Computed values

PBEsol on r2SCAN geometries run on an extra K atom in amorphous Ru46W28N26, relaxed from the largest voids, mean over sites (remark: not checked against measurements; a learned potential made the glass) finished: solution energy with bulk potassium as the reference state = 1.44 eV
r2SCAN+rVV10 on rescaled r2SCAN geometries run on Ta2C (ditantalum carbide) in #164, O bound to the C vacancy, O coordination: 6 Ta, incl. E_f(V_C) vs. elemental C, O source: O2 gas (remark: not checked against measurements) finished: E_sol (no ZPE) = -1.26 eV, solution energy E_sol with r²SCAN ZPE = -1.24 eV
PBEsol on r2SCAN geometries run on HfB2 in P6/mmm, W on Hf's site, rich limits set by the pure elements or spontaneous vacancies, ignoring other compounds (remark: not checked against measurements; may not be converged with the cell's size) finished: heat of solution of bulk tungsten at the Hf-rich limit = 2.73 eV, heat of solution of bulk tungsten at the B-rich limit = -0.51 eV
PBE0-D3(BJ) on r2SCAN+rVV10 geometries run on GeS2 in non-crystalline form, one HCl molecule, lowest-energy interstitial site of one cell, centre 3.18 Å from the nearest pristine host atom, shortest contact with the host H···S 2.30 Å (remark: not checked against measurements; a learned potential made the glass; for the intact gas, which may also react with the glass) finished: E(host + dissolved gas) − E(host) − E(free gas) = -0.45 eV
r²SCAN run on NbC in Fm-3m, Au on Nb's site (remark: not checked against measurements) finished: Au impurity formation energy, referenced to bulk Au and bulk Nb = 6.82 eV
r2SCAN+rVV10 on rescaled r2SCAN geometries run on WN (tungsten mononitride) in #221, Cl bound to the W vacancy, Cl in V_W (3 W, 7 N nearby), displaced host N, solution energy with vacancy formation, μ_Cl from Cl2(g), μ_W = elemental W (remark: not checked against measurements) finished: E_sol (no ZPE) = 3.00 eV, solution energy E_sol with r²SCAN ZPE = 3.04 eV
optB86b-vdW on r2SCAN geometries run on MoN (molybdenum mononitride) in #62, Re(i) defect (remark: not checked against measurements; the perfect host can distort, which makes this less sure) finished: E_sol(Re) vs. bulk Re = 7.97 eV
r²SCAN run on Nb2N (niobium subnitride) in #162, Rh(Nb) defect (remark: not checked against measurements) finished: Rh impurity formation energy, referenced to bulk Rh and bulk Nb = 2.16 eV
optB86b-vdW on r2SCAN geometries run on Mo3Al in Pm-3n, Zn on Al's site, rich limits set by the pure elements or spontaneous vacancies, ignoring other compounds (remark: not checked against measurements) finished: heat of solution of bulk zinc at the Mo-rich limit = -0.01 eV, heat of solution of bulk zinc at the Al-rich limit = 0.90 eV
PBEsol on rescaled r2SCAN geometries run on NbSi2 (niobium disilicide) in #180, P bound to the Si vacancy, 5 Nb and 7 Si around P, counting Si vacancy formation relative to pure Si, P supplied by PH3 with loss of H2 (remark: not checked against measurements) finished: E_sol (no ZPE) = -0.20 eV, solution energy E_sol with r²SCAN ZPE = -0.38 eV
optB86b-vdW on r2SCAN geometries run on Ni3Si in Pm-3m, Co on Si's site, rich limits set by the pure elements or spontaneous vacancies, ignoring other compounds (remark: not checked against measurements) finished: heat of solution of bulk cobalt at the Ni-rich limit = 0.63 eV, heat of solution of bulk cobalt at the Si-rich limit = 2.44 eV
optB86b-vdW on r2SCAN geometries run on ZrSi2 (zirconium disilicide) in #63, Na(Si) defect, most stable of the symmetry-inequivalent sites (remark: not checked against measurements) finished: Na impurity formation energy, referenced to bulk Na and bulk Si = 1.84 eV
RPBE on r2SCAN geometries run on NbN (niobium(III) nitride) in #187, Hf(Nb) defect, element-rich limits at μi = μi(pure element) or where a vacancy formation energy reaches zero, other compounds neglected (remark: not checked against measurements) finished: heat of solution of bulk hafnium at the Nb-rich limit = -0.29 eV, heat of solution of bulk hafnium at the N-rich limit = -2.20 eV
r²SCAN run on RuAl (ruthenium monoaluminide) in #221, I bound to the Al vacancy, 8 Ru and 6 Al around I, counting Al vacancy formation relative to pure Al, I supplied by HI with loss of H2 (remark: not checked against measurements) finished: E_sol (no ZPE) = 3.54 eV, solution energy E_sol including zero-point energy = 3.57 eV
r²SCAN run on boron interstitial in amorphous Ta50N32O18, relaxed from the largest voids, site-averaged (remark: not checked against measurements; a learned potential made the glass; the glass settled further at some sites) finished: solution energy with bulk boron as the reference state = 0.16 eV
r2SCAN+rVV10 run on a-Si:H (10% H, H12Si108 cell), one Xe atom, lowest-energy interstitial site of one cell, centre 2.55 Å from the nearest pristine host atom, shortest contact with the host Xe···H 2.72 Å (remark: not checked against measurements; a learned potential made the glass) finished: E(host + dissolved gas) − E(host) − E(free gas) = -0.20 eV, zero-point vibrational energy (ZPVE) correction to the solution energy = 0.01 eV